Calculated properties

Compound & Space group & Case & Functional & Magnetic moment per atom [μB per atom] \\
\hline
CsFeS$_{2}$ & Immm & -3% (001) biaxial strain & PBEsol & 0.00 \\